crystal	space group	functional	L* (CIELAB colour)	CIELAB a* (+ red, − green)	b* (CIELAB color)	CIELAB chroma
AgCuCa2	P4/mmm, tetragonal	DFT-r2SCAN	84	-4	19	19
Y3Au4Si4	Immm	DFT-r2SCAN	76	-1	0.00	1
Co3Al	Fm-3m	DFT-r2SCAN	84	6	13	14
La6P2NTe3	C2/m, monoclinic	r2SCAN+rVV10	58	-4	-3	5
Al2Rh2La	I4/mmm, tetragonal	DFT-r2SCAN	79	0.00	-2	2
BaYPd2Al4	Amm2	DFT-r2SCAN	78	-2	5	5
InPd4Ba2Ge3	P-4m2, tetragonal	DFT-r2SCAN	84	-6	22	23
In4MgY3Te8	R-3m, rhombohedral	r2SCAN+rVV10	68	-1	-6	6